PBE run on AgIn₄Ni₆Pd (Pmm2), (001) in-plane biaxial strain of +2.25% finished: unit-cell parameter a = 4.532 Å, lattice parameter b = 5.302 Å, c = 8.701 Å, mass density = 8.147 g/cm3, mean distance to the closest neighbouring atom = 2.572 Å, d_min(In–first shell) = 2.562 Å
PBE run on Al₉Ni₂Sr (P6/mmm) finished: formation energy from the elements = -0.36 eV atom⁻¹